First-principles data

Experimentally, Mg0.5Zn0.5O (alloy) has a band gap of 4.5 eV (film). At the vdW-DF-C09 level, ordered Mg0.5Zn0.5O in P63mc (pressure: 6 GPa) shows a computed energy band gap of 1.9 eV. According to RS-DDH, O4S3Y4 in Amm2 has a computed direct band gap of 3.352 eV.